First-principles data

Crystal & Space group & Functional & Result \\
\hline
strontium zinc oxide (SrZnO2) & Pnma & r2SCAN & Fröhlich coupling α of the electrons 1.63; binding of the electrons' large polaron 97.2 meV; mass of the electrons' large polaron 0.462 mₑ; Fröhlich coupling α of the holes 5.45; binding of the holes' large polaron 350.2 meV; mean energy of the longitudinal polar phonons 58 meV \\
Na2CdSnS4 & I-4 & r2SCAN+rVV10 & Fröhlich coupling α of the electrons 1.21; binding of the electrons' large polaron 40.16 meV; mass of the electrons' large polaron 0.398 mₑ; Fröhlich coupling α of the holes 1.92; binding of the holes' large polaron 65.2 meV; mass of the holes' large polaron 1.193 mₑ \\
Zn4TeSe3 & P-43m & r2SCAN & Fröhlich coupling α of the electrons 0.352; binding of the electrons' large polaron 10.3 meV; mass of the electrons' large polaron 0.135 mₑ; Fröhlich coupling α of the holes 0.76; binding of the holes' large polaron 22.5 meV; mass of the holes' large polaron 0.746 mₑ \\